First-principles data

## Cr₄KNa₃Te₈ (R-3m, #166)
HSE06 hybrid DFT results
calculated band gap: 0.32 eV

## B₅C₂ (Pnma, #62)
HSE06 hybrid DFT results
calculated band gap: 3.58 eV

## Al₃Lu₃O₁₂Sc₂ (Ia-3d, #230)
r2SCAN meta-GGA results
calculated band gap: 5.11 eV

## Al₂Co₂S₅ (I-4m2, #119)
r2SCAN+rVV10 results
calculated band gap: 0.41 eV

## Cd2Cr4TeS7 (R3m)
HSE06 hybrid DFT results
calculated band gap: 1.44 eV

## Ga₂GeTe₃ (R3m, #160)
HSE06 hybrid DFT results
calculated band gap: 0.36 eV

## In₂O₈RuV (P2/c, #13)
HSE06 hybrid DFT results
calculated band gap: 2.21 eV

## CrO₆Y₂Zr (P2₁/c, #14)
HSE06 hybrid DFT results
calculated band gap: 2.14 eV